DFT results

Calculations on the reaction Ir(cyclo[CCH2CH2CHCHCH2CH2CH])* → Ir* + cyclo[CCH2CH2CHCHCH2CH2CH]* on Ir(111) precovered with 3.9 O per nm² (cell cross-section 1.03 nm^2) with rev-vdW-DF2 (remark: the saddle has no imaginary mode on a rigid slab; the layer rearranges into a higher form than its reference, and a lower one may exist; the barrier may be too low, as DFT didn't follow the whole path; DFT didn't follow the whole path) yield a TS Ir···C distance (bond cleavage) of 2.91 Å, a transition-state net Bader charge of the adsorbate of 0.37 e and a ZPVE correction to the forward barrier height of -0.07 eV.